r2SCAN run on WSeTe, two-dimensional (2D) nanosheet (remark: doubtful) finished: ionization energy = 4.75 eV
PBE run on fcc rhodium metal finished: bulk modulus = 253 GPa; vs experiment: bulk modulus = 270 GPa (fcc, 293 K, adiabatic)